Computed values

With DFT-PBE, we obtain for the (001) surface of MgTe [Fm-3m] (14.9 Å film) an ionisation energy of 4.95 eV. Calculations on the (11$\bar{2}$0) facet of Zn$_{3}$GeO$_{4}$ [R3m, no. 160] (film thickness 5.1 Å) with PBEsol+D3(BJ) yield an ionisation energy of 5.73 eV. With PW91, we obtain for the (100) facet of HfTiO$_{4}$ [P2$_{1}$, no. 4] (film thickness 14.6 Å) an ionisation energy of 7.34 eV. Calculations on a 2D slab of MoTe$_{2}$ with DFT-PBEsol yield an ionisation energy of 4.93 eV. Calculations on the (100) facet of rutile GeO$_{2}$ (film thickness 4.4 Å) with DFT-r2SCAN yield an ionisation energy of 9.01 eV. Calculations on the (100) surface of Na5ClBr4 [I4/mmm] (8.4 Å film) with DFT-HSE06 yield an ionisation energy of 6.85 eV. Calculations on the (11$\bar{2}$0) facet of GaAl$_{2}$Sb$_{3}$ [P3m1, no. 156] (film thickness 4.4 Å) with DFT-PBE yield an ionisation energy of 5.02 eV. Calculations on the (10$\bar{1}$0) facet of wurtzite AlN (film thickness 21.4 Å) with PBE+D3(BJ) yield an ionisation energy of 5.59 eV. Experimentally, AlN (P63mc) has an ionisation energy of 9.5 eV (air-exposed epitaxial film, unchanged after sputter and anneal, synchrotron ARUPS). Calculations on the (010) facet of Ga$_{2}$AlAs$_{3}$ [Imm2, no. 44] (film thickness 12.2 Å) with PBE0@PBE yield an ionisation energy of 5.83 eV. Calculations on the (11$\bar{2}$0) facet of Si$_{2}$CGe [P3m1, no. 156] (film thickness 7.0 Å) with DFT-PBEsol yield an ionisation energy of 4.73 eV. With revPBE, we obtain for the (11$\bar{2}$0) facet of Rb$_{4}$PtPdC$_{4}$ [P$\bar{3}$m1, no. 164] (film thickness 5.3 Å) an ionisation energy of 0.76 eV. With DFT-PBE, we obtain for the (110) facet of zincblende SnC (7.2 Å film with H-terminated surfaces) an ionisation energy of 4.62 eV. With rev-vdW-DF2, we obtain for a 2D slab of PbC$_{2}$O$_{4}$ [P$\bar{1}$, no. 2] (2-layer slab) an ionisation energy of 5.90 eV. Calculations on a 2D slab of alpha-SnO (1-layer-thick film) with PBEsol+D3 yield an ionisation energy of 5.27 eV. In the lab, SnO (P4/nmm) shows an ionisation energy of 4.65 eV (film, p-type, measured in air, photoelectron spectroscopy in air). With PBE+D3(BJ), we obtain for a 2D slab of VF$_{4}$ [P2$_{1}$/c, no. 14] (2-layer slab) an ionisation energy of 7.58 eV. Calculations on a sheet of WMoSe4 [Pmma] (2 layers) with DFT (LDA) yield an ionisation energy of 5.26 eV.